Computed values

When the thortveitite-type Ca2As2O7 (010) surface (Ca termination above 2 O) is calculated with DFT-r2SCAN, the surface energy is 0.8 J/m2.